Computed values

We ran PBE on triclinic Li2ZnTiH8 (space group No. 2) (under uniaxial strain of -1.5% in the [001] direction) (remark: doubtful) and found that its hole mass (harmonic mean over directions) is 1.343 m_e.
When trigonal Cd3HgS4 (space group No. 156) (+2% [11-20] uniaxial strain, lateral dimensions fixed) is calculated with PBEsol, the hole mass (harmonic mean over directions) is 0.199 m_e, the energy relative to the unstrained cell is 2.238 meV/atom and the uniaxial stress, positive in tension is 1.670 GPa.
When InAlO3 (space group C2/m) is calculated with PBEsol (remark: doubtful), the hole mass (harmonic mean over directions) is 0.859 m_e.
When BaHgF4 (space group R-3m) is calculated with GLLB-SC (remark: doubtful), the hole mass (harmonic mean over directions) is 3.201 m_e.
We ran vdW-DF-cx on rhombohedral Ca2SrP2O8 (space group No. 166) (under uniaxial strain of +2.4% in the [0001] direction) and found that its hole mass (harmonic mean over directions) is 1.987 m_e.
When InGa7P8 (space group P3m1) (+2% biaxial strain in the (0001) plane) is calculated with LDA, the hole mass (harmonic mean over directions) is 0.310 m_e, the energy relative to the unstrained cell is 9.343 meV/atom and the mean in-plane stress, positive in tension is 3.689 GPa.
We ran r2SCAN+D3(BJ) on trigonal Se (space group No. 152) (under uniaxial strain of +1.5% in the [0001] direction) (remark: doubtful: it relaxed to a cell whose proportions differ from the given one's by over 8%) and found that its hole mass (harmonic mean over directions) is 0.378 m_e, its energy relative to the unstrained cell is 1.168 meV/atom and its uniaxial stress, positive in tension is 0.931 GPa. As measured, unstrained Se (trigonal, P3121) has a hole mass of 1.4 m_e (density-of-states).
We ran SCAN on cubic La2Zr2O7 (space group No. 227) (under uniaxial strain of -2.4% in the [001] direction) and found that its hole mass (harmonic mean over directions) is 0.827 m_e.